{"compound": "amorphous indium gallium zinc oxide with an atomic ratio of In:Ga:Zn = 2:1:2", "system": "O atom (bonded to 1 In, 1 Ga and 1 Zn at 1.88 to 2.09 Å), defect-free, quenched sample 1", "method": "HSE06 on r2SCAN geometries", "remark": "such values missed their lab check; a learned potential made the glass", "¹⁷O quadrupolar coupling constant C_Q [MHz]": 4.45}
{"compound": "isolated Se⁰–Os⁰ atom pair", "system": "lowest electronic state found, relative to the separate atoms", "method": "scalar-relativistic PBE0", "remark": "not checked against measurements; lacks spin-orbit coupling, which matters here", "interatomic potential energy U(r) at r = 1.8 Å [eV]": -0.080, "interatomic potential energy U(r) at r = 2 Å [eV]": -3.083}
{"compound": "gas-phase reaction GeF4(py) → GeF4 + pyridine", "system": "py: pyridine", "method": "CCSD(T)//PBE0-D3(BJ)", "remark": "not checked against measurements", "bond dissociation enthalpy, ΔH_298 [kJ mol⁻¹]": 73.7}
{"compound": "electron-attachment-induced cleavage of vapor-phase SnCl(NH2)3 into neutral Sn(NH2)3 and the atomic chlorine anion", "method": "PBE0-D3(BJ)//ωB97X-D3(BJ)", "remark": "not checked against measurements", "thermodynamic energy threshold E_thr at 0 K [eV]": 0.33}
{"compound": "one chlorine atom introduced into the amorphous TaN structure", "system": "in one cell, at the highest saddle of the easiest endless path, with nearby atoms Ta 2.36, Ta 2.38, N 2.44, Ta 2.44, N 2.50, N 2.57, N 2.64, N 2.68, Ta 2.69 Å away", "method": "r²SCAN", "remark": "a learned potential made the glass; no mode is imaginary here, as the unstable one also moves the host", "lowest of the three Cl vibrational frequencies with host atoms fixed [1/cm]": 302, "Cl local vibrational mode (LVM) frequency (middle of three, fixed host) [1/cm]": 386, "highest of the three normal-mode frequencies of chlorine in a rigid host [1/cm]": 423}
{"compound": "aqueous oxidation of the Si-Ge bond of SiH-Ge at a corner of a ten-atom cage cut from silicon and capped with H, as on a (111) face, with Si elsewhere (a cluster model of SiGe) by H2O2", "system": "3 further explicit waters, etchant at 1 mol/L, an alternative to the lowest path found, one-step oxidation", "method": "LC-ωPBE-D3(BJ)/SMD//B3LYP-D4", "remark": "this method missed its lab check; ωB97M-V's barriers for Ge and SiGe are far above those from measured etch rates", "free energy of activation ΔG_act (25 °C, max. rise from reactants or any prior minimum) [kJ mol⁻¹]": 162.7}
{"compound": "O vacancy that has trapped two H in amorphous Ga–Zn oxide of composition Ga:Zn = 1:5", "system": "mean over sites", "method": "DD-PBE0", "remark": "a learned potential made the glass; not checked against measurements", "Ec − ε(2+/0) [eV]": 0.42, "+2/0 defect level depth below the conduction band edge (positive = below EC), after any hop to a lower-energy site in each charge state [eV]": 0.44}
{"compound": "first transition state in the aqueous cleavage of the Si-C bond of Si(OSiH3)3-CH3 (a cluster model of a low-k organosilicate) by HF2⁻", "system": "3 further explicit waters, etchant at 1 mol/L, associative path; at this point: Si-F forms", "method": "B3LYP-D4/C-PCM", "internuclear distance of the scissile Si–C bond to the leaving group [Å]": 1.858, "imaginary-mode frequency νi (magnitude) [1/cm]": 100, "bond-forming Si–F distance [Å]": 2.148, "angle θ between the incipient bond and the bond to the leaving group (LG) [deg]": 83}
{"compound": "reaction Ir(Me-amd)(CO)2* → Ir(CO)2* + Me-amd* on Al/Ir-terminated IrAl(110)", "system": "Me-amd: N,N'-dimethylacetamidinate", "method": "harmonic transition-state theory on rev-vdW-DF2", "remark": "this method missed its lab check on barriers", "log10 k_fwd (s⁻¹) at 200 °C": 10.6, "log10 k_fwd (s⁻¹) at 300 °C": 10.9, "log10 k_fwd (s⁻¹) at 400 °C": 11.2, "log₁₀(k_−1/s⁻¹), reverse step, per site with θ = 1 for each reacting adsorbate, T = 300 °C": 6.5, "log10 of the fraction of gas-phase collisions with the surface that lead to reaction at 300 °C": 0.0}
{"compound": "wz-AlN:Mg,Ta with 25% Mg and 12.5% Ta as percentages of all cation sites", "system": "(0001) film at -2% biaxial strain, one quasi-random Al30Mg12Ta6N48 cell", "method": "r2SCAN+rVV10", "ECN(N)": 3.8, "mean bond length of nitrogen atoms [Å]": 1.917}
{"compound": "gas-phase dissociative electron attachment e⁻ + SiMe2(OH)2 → SiMe(OH)2 + CH3⁻", "method": "r2SCAN-D4//ωB97X-D3(BJ)", "remark": "not checked against measurements", "thermodynamic energy threshold E_thr at 0 K [eV]": 3.85}
{"compound": "gaseous SCl3⁺", "system": "singlet, cation of: sulfur trichloride", "method": "ωB97X-D3(BJ)", "Hirshfeld partial charge on sulfur [e]": 0.45, "per-atom Cl Hirshfeld charge [e]": 0.18}
{"compound": "dried amorphous SiO2, with strained, exposed Si and 1.4 free OH per nm²", "system": "reaction O-H* + SiHCl3 → O-SiHCl2* + HCl, 1.45 nm² cell", "method": "r2SCAN+rVV10", "remark": "not checked against measurements; one patch of a glass that a learned potential made; the slab has a lower form", "reaction energy to the adsorbed products, relative to the separated reactants [eV]": -0.77, "ΔE_rxn (separated reactants → separated products) [eV]": -0.53, "byproduct desorption energy, E_des [eV]": 0.24}
{"compound": "bare Cu(111) versus amorphous SiO2 with 4.1 Si-CH3 per nm²", "system": "initial uptake of (cyclopentadienyl)tris(dimethylamido)hafnium with no inhibitor, precursor at 10 Pa", "method": "transition-state theory on optB88-vdW//r2SCAN+rVV10 (no better than guessing on published processes)", "remark": "r2SCAN+rVV10 missed its lab check on sticking probabilities; first steps on ideal surfaces, not a film's selectivity; one patch of a glass that a learned potential made; the limits are for a further step that takes 1 s or no time; the slab may have a lower form; this approach missed its lab check on selectivity; uptake on Cu(111) may be too high", "lower limit of log10 of the uptake rate on Cu(111) over that on methylated SiO2 (150 °C)": 9.7, "lower limit of log10 of the uptake rate on Cu(111) over that on methylated SiO2 (250 °C)": 8.4, "lower limit of log10 of the uptake rate on Cu(111) over that on methylated SiO2 (350 °C)": 7.2, "upper limit of log10 of the uptake rate on Cu(111) over that on methylated SiO2 (150 °C)": 13.2, "upper limit of log10 of the uptake rate on Cu(111) over that on methylated SiO2 (250 °C)": 13.8, "upper limit of log10 of the uptake rate on Cu(111) over that on methylated SiO2 (350 °C)": 13.8}
{"compound": "Si3N4", "system": "recoiling N atom, β-Si3N4 structure, on a threefold axis, bonded to 3 Si, 182-atom cell at 0 K, kicked about 3° off [-1010], 50° from pointing at a bonded neighbour, on a line that passes 1.3 Å from the Si atom 1.1 Å ahead, one trajectory after a recoil of 14.3 eV", "method": "r2SCAN molecular dynamics", "primary knock-on atom (PKA) kinetic energy Ek at a simulation time of 28.04 fs [eV]": 0.71, "primary knock-on atom (PKA) kinetic energy Ek at a simulation time of 41.48 fs [eV]": 0.10, "primary knock-on atom (PKA) kinetic energy Ek at a simulation time of 59.02 fs [eV]": 0.09, "primary knock-on atom (PKA) kinetic energy Ek at a simulation time of 87.09 fs [eV]": 0.07, "primary knock-on atom (PKA) kinetic energy Ek at a simulation time of 132.04 fs [eV]": 0.43, "primary knock-on atom (PKA) kinetic energy Ek at a simulation time of 195.2 fs [eV]": 0.09}
{"compound": "solid Zn(tBu)2", "system": "molecular crystal, space group Pnma, 4 formula units per primitive cell", "method": "rev-vdW-DF2", "remark": "this method missed its lab check on differences between like compounds; probably too high, as the crystal has no thermal expansion or disorder; a very soft mode may overstate the entropy and pressure", "ΔS_subl (T = 298 K, P = 1 bar) [J/(mol K)]": 193}